DFT results

[DFT (r2SCAN)] α-GaN, (As_N + H_i) complex, charge +1, Cs symmetry, local vibrational mode: the 4th highest of 4, mostly of atoms other than the defect's H, in a phonon gap: fraction of the mode's kinetic energy on one N atom 1.03 Å from the defect H atom = 0.62, kinetic energy fraction of the mode localized on an As atom near the defect = 0.06, mode kinetic energy fraction on the defect H = 0.05, fractional contribution to the mode kinetic energy from a Ga neighbour 1.89 Å away from the H of the defect = 0.03
[DFT (r2SCAN)] bixbyite In2O3 (space group Ia-3), C on O's site next to interstitial H, charge +1, C1 symmetry, local vibrational mode: the 5th highest of 6, mainly a stretch of In-C: mode kinetic energy fraction on the defect C = 0.90, fraction of the mode's kinetic energy on one In atom 2.09 Å from the defect C atom = 0.05, angle between ⟨100⟩ and the displacement of the defect C atom = 13 °
[DFT (r2SCAN)] diamond cubic Si, (Sb_Si + H_i) complex, charge 0, C3v symmetry, local vibrational mode: the 2nd highest of 2, a bend or wag of H across its bond to Si, 2-fold degenerate: mode kinetic energy fraction on the defect H = 0.98
[DFT (r2SCAN)] alpha-quartz SiO2 (space group P3221, no. 154), (C_Si + Ga_Si) complex, charge 0, C1 symmetry, local vibrational mode: the highest of 2, mainly a stretch of O-C: mode kinetic energy fraction on the defect C = 0.67, fraction of the mode's kinetic energy on one O atom 1.24 Å from the defect C atom = 0.29, tilt of the defect C atom's oscillation direction away from the c-axis = 51 °
[DFT (r2SCAN)] β-Si3N4 (space group P63/m), B on Si's site next to a vacancy of N, charge 0, Cs symmetry, local vibrational mode: the only one, mainly a stretch of N-B (remark: may lie within the host's longitudinal optical band): mode kinetic energy fraction on the defect B = 0.50, fraction of the mode's kinetic energy on one N atom 1.47 Å from the defect B atom = 0.27, kinetic energy distribution (KED) fraction for the more strongly contributing of 2 N atoms located 1.50 Å from the defect B = 0.03, KE(N)/KE(mode) for N at 1.50 Å from defect B (lower ratio of 2 such atoms) = 0.02, tilt of the defect B atom's oscillation direction away from the c-axis = 88 °
[DFT (r2SCAN)] hexagonal La2O3 (space group P-3m1), N on O's site next to interstitial H, charge 0, at a 6-fold site of O, C3v symmetry, local vibrational mode: the 2nd highest of 2, a bend or wag of H across its bond to N, 2-fold degenerate: mode kinetic energy fraction on the defect H = 0.98
[DFT (r2SCAN)] 2H-MoS2, (O_S + v_S) complex, 2H polytype, at the measured lattice, charge 0, C3v symmetry, local vibrational mode: the highest of 2: mode kinetic energy fraction on the defect O = 0.81, kinetic energy fraction of the mode localised on the largest contributor of the 3 Mo neighbours at 2.04 Å from the defect O = 0.05, mode KE fraction on one Mo at 2.04 Å from defect O (2nd highest of 3 values) = 0.05, kinetic energy fraction of the mode localised on the 3rd largest contributor of the 3 Mo neighbours at 2.04 Å from the defect O = 0.05, tilt of the defect O atom's oscillation direction away from the c-axis = 0 °
[DFT (r2SCAN)] InGaZnO4 (space group P2/m, no. 10), (N_O + N_O) complex, Ga and Zn ordered in rows, charge +2, C1 symmetry, local vibrational mode: the only one, mainly a stretch of N-N (remark: the ground state's spin is unsure): E_kin(atom)/E_kin(mode) for the other of the two N atoms in the defect = 0.51, fraction of the mode's kinetic energy on one of the two N atoms of the defect = 0.49
[DFT (r2SCAN)] rocksalt MgO, (B_Mg + Na_Mg) complex, charge 0, Cs symmetry, local vibrational mode: the 2nd highest of 4: mode kinetic energy fraction on the defect B = 0.73, fraction of the mode's kinetic energy on one O atom 1.43 Å from the defect B atom = 0.10, kinetic energy distribution (KED) fraction for the more strongly contributing of 2 O atoms located 1.40 Å from the defect B = 0.07, KE(O)/KE(mode) for O at 1.40 Å from defect B (lower ratio of 2 such atoms) = 0.07, angle between ⟨111⟩ and the displacement of the defect B atom = 21 °
[DFT (r2SCAN)] α-Al2O3 (space group R-3c), C on O's site, charge +3, C1 symmetry, local vibrational mode: the 2nd highest of 2, an asymmetric O-C-O stretch (remark: may lie within the host's longitudinal optical band): mode kinetic energy fraction on the defect C = 0.48, fraction of the mode's kinetic energy on one O atom 1.45 Å from the defect C atom = 0.20, fraction of the mode's kinetic energy on one O atom 1.42 Å from the defect C atom = 0.06, fraction of the mode's kinetic energy on one Al atom 2.16 Å from the defect C atom = 0.02, tilt of the defect C atom's oscillation direction away from the c-axis = 68 °
[DFT (r2SCAN)] 4H-SiC (space group P63mc), P on Si's site next to interstitial C, 4H polytype, charge 0, Cs symmetry, local vibrational mode: the 2nd highest of 4, shared by the defect's C and P (remark: may lie within the host's longitudinal optical band): mode kinetic energy fraction on the defect C = 0.42, proportion of the vibrational mode's kinetic energy localised on one carbon atom 1.40 Å from the defect's carbon = 0.30, mode kinetic energy fraction on the defect P = 0.14, fraction of the mode's kinetic energy on a nearby C atom (larger contribution of 2 such atoms) = 0.03, fraction of the mode's kinetic energy on a nearby C atom (smaller contribution of 2 such atoms) = 0.02, tilt of the defect C atom's oscillation direction away from the c-axis = 60 °
[DFT (r2SCAN)] beta-Ga2O3 (space group C2/m), interstitial C, charge 0, at a 3-fold site of O, C1 symmetry, local vibrational mode: the highest of 2, mainly a stretch of O-C: mode kinetic energy fraction on the defect C = 0.56, fraction of the mode's kinetic energy on one O atom 1.25 Å from the defect C atom = 0.43
[DFT (r2SCAN)] monoclinic ZrO2 (space group P21/c, no. 14), (v_O + H_i) complex, charge -1, at a 4-fold site of O, C1 symmetry, local vibrational mode: the 2nd highest of 2 (remark: the structure may be metastable in r2SCAN): mode kinetic energy fraction on the defect H = 0.94, fraction of the mode's kinetic energy on one O atom 2.32 Å from the defect H atom = 0.03
[DFT (r2SCAN)] diamond-cubic Ge (space group Fd-3m), Si on Ge's site next to interstitial H, at the measured lattice, charge +1, C3v symmetry, local vibrational mode: the 2nd highest of 4, 2-fold degenerate: mode kinetic energy fraction on the defect Si = 0.75, mode kinetic energy fraction on the defect H = 0.07, kinetic energy fraction of the mode localised on the largest contributor of the 3 Ge neighbours at 2.38 Å from the defect Si = 0.06, mode KE fraction on one Ge at 2.38 Å from defect Si (2nd highest of 3 values) = 0.06, kinetic energy fraction of the mode localised on the 3rd largest contributor of the 3 Ge neighbours at 2.38 Å from the defect Si = 0.06
[DFT (r2SCAN)] zincblende GaAs (space group F-43m, no. 216), (Si_Ga + H_i) complex, charge 0, C3v symmetry, local vibrational mode: the 3rd highest of 3, 2-fold degenerate: mode kinetic energy fraction on the defect Si = 0.81, fraction of the mode's kinetic energy on an As atom 2.39 Å from the defect's Si (largest fraction among 3 such atoms) = 0.06, KE(As)/KE(mode) for As at 2.39 Å from defect Si (2nd highest ratio of 3 such atoms) = 0.06, proportion of the vibrational mode's kinetic energy carried by an As neighbour 2.39 Å away from the Si of the defect (3rd greatest share of 3 such neighbours) = 0.06
[DFT (r2SCAN)] C (space group Fd-3m, no. 227), H_i, charge -1, D3d symmetry, local vibrational mode: the 2nd highest of 2, a bend or wag of H across its bonds to C and C, 2-fold degenerate: mode kinetic energy fraction on the defect H = 0.83
[DFT (r2SCAN)] cubic Y2O3 (space group Ia-3), N on O's site, charge -1, C1 symmetry, local vibrational mode: the only one: mode kinetic energy fraction on the defect N = 0.69, angle between ⟨111⟩ and the displacement of the defect N atom = 22 °
[DFT (r2SCAN)] rutile (TiO2), (H_i + H_i) complex, charge +2, C1 symmetry, local vibrational mode: the highest of 4, mainly a stretch of O-H (remark: the perfect host has unstable modes in r2SCAN): E_kin(atom)/E_kin(mode) for the other of the two H atoms in the defect = 0.94, fraction of the mode's kinetic energy on one O atom 0.98 Å from the defect H atom = 0.06, inclination to the c axis of the motion of the other atom of the defect's hydrogen pair = 87 °
[DFT (r2SCAN)] Si2N2O (space group Cmc21, no. 36), (N_O + v_O) complex, charge -1, Cs symmetry, local vibrational mode: the 2nd highest of 2, in a phonon gap (remark: the structure may be metastable in r2SCAN; may lie within the host's longitudinal optical band): greater of the fractional contributions to the mode kinetic energy from the 2 Si neighbours 1.62 Å away from the N of the defect = 0.27, fraction of the mode's kinetic energy on a Si atom 1.62 Å from the defect's N atom (smaller fraction of 2 such atoms) = 0.27, mode kinetic energy fraction on the defect N = 0.16
[DFT (r2SCAN)] baddeleyite-type HfO2, (C_O + Lu_Hf) complex, charge +3, at a 3-fold site of O, C1 symmetry, local vibrational mode: the highest of 3 (remark: the structure may be metastable in r2SCAN): mode kinetic energy fraction on the defect C = 0.63, fraction of the mode's kinetic energy on one O atom 1.31 Å from the defect C atom = 0.29, fraction of the mode's kinetic energy on one O atom 1.33 Å from the defect C atom = 0.07